Computed values

Calculations on an MFM capacitor at V = 0 (film: Pca21 Hf$_{0.5}$Zr$_{0.5}$O$_2$ (111), both electrodes: Ru (0001)) (6 cation planes thick, ordered alloy, hcp Ru strained to fit the film, abrupt single-domain model, polarization counted from cubic fluorite, with Sc in place of all the outermost cations and 1/2 O removed for each outermost cation at its top interface, polarized toward the top interface) with TASK on r2SCAN+rVV10 geometries (remark: not checked against measurements) yield an out-of-plane electric field in the film (negative when opposite to the polarization) of 2.3 MV/cm.
Calculations on a shorted capacitor of polar (Pca21) Hf0.5Zr0.5O2 (001) between Rh(110) electrodes (8 cation planes thick, ordered alloy, fcc Rh strained to fit the film, abrupt single-domain model, polarization counted from cubic fluorite) with r2SCAN+rVV10 (remark: not checked against measurements) yield an out-of-plane electric field in the film (negative when opposite to the polarization) of 2.3 MV/cm.
Calculations on an MFM capacitor at V = 0 (film: Pca21 Hf$_{0.5}$Zr$_{0.5}$O$_2$ (001), both electrodes: Ir (110)) (idealized single-domain stack with sharp interfaces, ordered alloy film of 8 cation planes, its in-plane lattice imposed on cubic close-packed Ir, polarization taken as the change from cubic fluorite) with LDA on r2SCAN+rVV10 geometries (remark: not checked against measurements) yield an out-of-plane electric field in the film (negative when opposite to the polarization) of 2.0 MV/cm.
Calculations on an MFM capacitor at V = 0 (film: Pca21 HfO$_2$ (001), both electrodes: Mo (110)) (8 cation planes thick, bcc Mo strained to fit the film, abrupt single-domain model, polarization counted from cubic fluorite, with 1 O removed for each outermost cation at its top interface, polarized toward the top interface) with LDA on r2SCAN+rVV10 geometries (remark: not checked against measurements) yield an out-of-plane electric field in the film (negative when opposite to the polarization) of -5.1 MV/cm.
Calculations on a shorted capacitor of polar (Pca21) ZrO2 (001) between Ti-ended TiC(111) electrodes (8 cation planes thick, rock-salt TiC strained to fit the film, abrupt single-domain model, polarization counted from cubic fluorite) with r2SCAN+rVV10 (remark: not checked against measurements; the film became distorted at an interface) yield an out-of-plane electric field in the film (negative when opposite to the polarization) of -0.7 MV/cm.
With RPBE on r2SCAN+rVV10 geometries, we obtain for a shorted capacitor of polar (Pca21) Hf0.5Zr0.5O2 (001) between Mo(110) electrodes (8 cation planes thick, ordered alloy, bcc Mo strained to fit the film, abrupt single-domain model, polarization counted from cubic fluorite, with Ru in place of the metal of the electrode's first plane at its top interface, polarized away from the top interface) (remark: not checked against measurements) an out-of-plane electric field in the film (negative when opposite to the polarization) of -2.0 MV/cm.
Calculations on a shorted capacitor of wurtzite Al0.67Sc0.33N (0001) between Pd(001) electrodes (8 cation planes thick, ordered alloy with zigzag chains of the rarer cation, fcc Pd strained to fit the film, abrupt single-domain model) with r2SCAN+rVV10 (remark: not checked against measurements; the electrode is strained by up to 6.7%; an electrode reconstructed) yield an out-of-plane electric field in the film (negative when opposite to the polarization) of -3.2 MV/cm.
Calculations on a shorted ferroelectric capacitor whose IrO$_2$(101) electrodes meet the P4mm PbZr$_{0.5}$Ti$_{0.5}$O$_3$(001) film with their O planes (11 cation planes thick, ending in (Zr,Ti)O2, ordered alloy, rutile IrO2 strained to fit the film, abrupt single-domain model) with LDA on r2SCAN+rVV10 geometries (remark: not checked against measurements; the electrode is strained by up to 5.9%; an electrode reconstructed) yield an out-of-plane electric field in the film (negative when opposite to the polarization) of -5.0 MV/cm.
With r2SCAN+rVV10, we obtain for a zero-bias junction of FE Hf$_{0.5}$Zr$_{0.5}$O$_2$(001) (Pca2_1) with O-terminated RuO$_2$(100) on both sides (8 cation planes thick, ordered alloy, rutile RuO2 strained to fit the film, abrupt single-domain model, polarization counted from cubic fluorite, with 1 O removed for each outermost cation at its top interface, polarized away from the top interface) (remark: not checked against measurements; an electrode reconstructed; sensitive to spin) an out-of-plane electric field in the film (negative when opposite to the polarization) of -2.3 MV/cm.
Calculations on an MFM capacitor at V = 0 (film: Pca21 Hf$_{0.5}$Zr$_{0.5}$O$_2$ (001), both electrodes: W (110)) (8-cation-plane ordered-alloy film, bcc W electrodes strained to the film's in-plane lattice, abrupt monodomain model, P referenced to cubic fluorite, top electrode's interfacial plane replaced by Nb, polarization directed away from the top interface) with LDA on r2SCAN+rVV10 geometries (remark: not checked against measurements) yield an out-of-plane electric field in the film (negative when opposite to the polarization) of 4.4 MV/cm.
With RPBE on r2SCAN+rVV10 geometries, we obtain for a zero-bias junction of w-Al$_{0.86}$B$_{0.14}$N(0001) with N-terminated TiN(111) on both sides (thickness: 8 cation planes, alloy ordering: zigzag chains of the minority cation, electrodes: B1 TiN strained to the film, domain state: single) (remark: not checked against measurements; an electrode reconstructed; an interface reacted) an out-of-plane electric field in the film (negative when opposite to the polarization) of -0.3 MV/cm.
With r2SCAN+rVV10, we obtain for a short-circuited metal-ferroelectric-metal capacitor with (001)-oriented Pca21 Hf$_{0.5}$Zr$_{0.5}$O$_2$ and RuAl(110) electrodes (8 cation planes thick, ordered alloy, CsCl-type RuAl strained to fit the film, abrupt single-domain model, polarization counted from cubic fluorite, with 1/2 O removed and 1/2 N added for each outermost cation at its top interface, polarized away from the top interface) (remark: not checked against measurements) an out-of-plane electric field in the film (negative when opposite to the polarization) of 0.0 MV/cm.
Calculations on an MFM capacitor at V = 0 (film: Pca21 ZrO$_2$ (001), both electrodes: W (110)) (8 cation planes thick, bcc W strained to fit the film, abrupt single-domain model, polarization counted from cubic fluorite, with 1/2 F added for each outermost cation at its top interface, polarized away from the top interface) with TASK on r2SCAN+rVV10 geometries (remark: not checked against measurements) yield an out-of-plane electric field in the film (negative when opposite to the polarization) of 3.7 MV/cm.
With RPBE on r2SCAN+rVV10 geometries, we obtain for a shorted capacitor of polar (Pca21) HfO2 (001) between Ni-ended NiSi2(001) electrodes (8 cation planes thick, fluorite-type NiSi2 strained to fit the film, abrupt single-domain model, polarization counted from cubic fluorite) (remark: not checked against measurements; the electrode is strained by up to 6.7%) an out-of-plane electric field in the film (negative when opposite to the polarization) of 2.9 MV/cm.
With r2SCAN+rVV10, we obtain for an MFM capacitor at V = 0 (film: Pca21 ZrO$_2$ (111), both electrodes: Ru (0001)) (single-domain film of 8 cation planes, atomically sharp contacts to hcp ruthenium strained to match it, polarization with respect to the cubic fluorite phase) (remark: not checked against measurements) an out-of-plane electric field in the film (negative when opposite to the polarization) of 1.3 MV/cm.
With RPBE on r2SCAN+rVV10 geometries, we obtain for an MFM capacitor at V = 0 (film: Pca21 HfO$_2$ (001), both electrodes: W (110)) (8 cation planes thick, bcc W strained to fit the film, abrupt single-domain model, polarization counted from cubic fluorite, with 1/2 O added for each outermost cation at its top interface, polarized away from the top interface) (remark: not checked against measurements) an out-of-plane electric field in the film (negative when opposite to the polarization) of 1.8 MV/cm.